| compound | system | functional | remark | ε(+2/+1) − E_VBM, 4H-SiC [eV] | ε(+2/0) − E_VBM, 4H-SiC [eV] | ε(+1/0) − E_VBM, 4H-SiC [eV] | ε(0/-1) − E_VBM, 4H-SiC [eV] |
|---|---|---|---|---|---|---|---|
| interstitial C close to the interface of a nitrided SiO₂ layer on 4H-SiC(112̄0) | host: amorphous SiO₂, depth from interface 2: 5.3 Å, coordination at charge +2: 1 O + 1 Si, at charge -1: 1 O + 2 Si | TASK | one site in one model; one charge is only metastable; includes a wider rearrangement of the stack; the same calculation in HSE06 missed its lab check | -0.10 | -0.16 | -0.21 | 3.48 |